First-principles data

At the r2SCAN+U level, orthorhombic BaDyFe$_2$O$_5$ (space group Pmma) shows a shear modulus of 63.3 GPa, a Young's modulus of 165 GPa, a Poisson ratio of 0.31, a density of 6.97 g/cm³, a hydrostatic bulk modulus of 138 GPa and a universal anisotropy index of 0.99.

According to DFT-r2SCAN, Mo3RuBe8 (space group P3m1) has a field gradient Vzz (Ru) of -1.44 ×10²¹ V/m², a field gradient's asymmetry (Ru) of 0.00, a quadrupole coupling size (Ru) of 16.0 MHz and a highest NQR line (Ru) of 4.81 MHz.

At the DFT-r2SCAN level, triclinic PdCu$_7$Zn$_4$ (space group P-1) shows a resistivity times mean free path along worst axis of 9.60 ×10⁻¹⁶ Ω m².

At the DFT-r2SCAN level, Mn2FePd5 (space group I4/mmm) shows an electrons per atom (filled shells, Mn 3d) of 5.4, a band centre from the Fermi level (filled shells, Mn 3d) of -3.21 eV, an electrons per atom (filled shells, Fe 3d) of 6.4, a band centre from the Fermi level (filled shells, Fe 3d) of -3.94 eV, an electrons per atom (filled shells, Pd 4d) of 9.4 and a band centre from the Fermi level (filled shells, Pd 4d) of -3.00 eV.

According to DFT-r2SCAN, tetragonal SrCu$_2$P$_2$ (space group I4/mmm) has a unscreened plasma energy of free electrons of 2.56 eV, a lowest plasmon of 16.01 eV, a sunlight absorbed by an opaque piece of 58 %, a daylight through a 10 nm film of 34 %, a width of hyperbolic range of 0.07 eV and a mean interband ε2 from 800 to 2500 nm of 8.9.

According to r2SCAN+U, LiAgMnCl6 (space group P-31c) has a site moments (Ag) of -0.15 μB, a site moments (Mn) of 3.44 μB and a site moments (Cl) of -0.08 μB.

According to DFT-r2SCAN, tetragonal Th$_4$CmO$_{10}$ (space group I4/mmm) has an electrons per atom (filled shells, Th 6d) of 1.3, a band centre from the valence band top (filled shells, Th 6d) of -2.80 eV, an electrons per atom (filled shells, Th 5f) of 0.6, a band centre from the valence band top (filled shells, Th 5f) of -1.48 eV, an electrons per atom (filled shells, Cm 6d) of 1.2 and a band centre from the valence band top (filled shells, Cm 6d) of -2.81 eV.

At the r2SCAN+rVV10 level, LaPu2I6 (space group C2/m) shows a sizes of spin moments (with spin-orbit coupling, Pu) of 5.27 μB and a net spin moment (with spin-orbit coupling) of 12.13 μB per formula unit.

According to DFT-r2SCAN, Na3AlH6 (space group P21/c) has a distance to the next valence band of 0.29 eV.

According to DFT-r2SCAN, orthorhombic EuGdCuS$_3$ (space group Cmcm) has a mean Bader charge (Eu) of 1.53 e, a mean Bader charge (Gd) of 1.87 e, a mean Bader charge (Cu) of 0.39 e and a mean Bader charge (S) of -1.26 e.

At the r2SCAN+U shifted to the HSE06 gap level, orthorhombic Cu$_2$Mn$_2$O$_7$ (space group Fdd2) shows a theoretical onset above band gap of 0.15 eV, an onset of direct absorption at 10 per μm of 2.50 eV, a direct absorption at 589 nm of 0.00 per μm and an efficiency of an ideal solar cell 0.5 μm thick by direct absorption of 12.1 %.

At the r2SCAN+rVV10 level, monoclinic C$_{13}$H$_9$N$_3$O$_5$ (space group P2$_1$) shows a mean Bader basin volume (C) of 9.7 Å³, a mean Bader basin volume (H) of 5.4 Å³, a mean Bader basin volume (O) of 16.1 Å³ and a mean Bader basin volume (N) of 9.0 Å³.

At the DFT-r2SCAN level, Na2SO4 (space group Pnma) shows a mean Bader charge (Na) of 0.90 e, a mean Bader charge (S) of 4.07 e and a mean Bader charge (O) of -1.47 e.

At the DFT-r2SCAN level, monoclinic RaSi$_7$N$_{10}$ (space group Pc) shows a mean Bader basin volume (Ra) of 28.4 Å³, a mean Bader basin volume (Si) of 3.2 Å³ and a mean Bader basin volume (N) of 16.4 Å³.

According to DFT-r2SCAN, tetragonal LaIrAl$_4$Si$_2$ (space group P4/mmm) has a plasma frequency of 3.50 eV, a rms Fermi velocity of 5.62 ×10⁵ m/s, a resistivity times mean free path of 24.7 ×10⁻¹⁶ Ω m², a lowest plasma frequency of 3.02 eV, a highest plasma frequency of 3.71 eV and a resistivity times mean free path along best axis of 22.7 ×10⁻¹⁶ Ω m².

At the DFT-r2SCAN level, Ag6RhF8 (space group R-3m) shows a resistivity times mean free path along worst axis of 68.5 ×10⁻¹⁶ Ω m².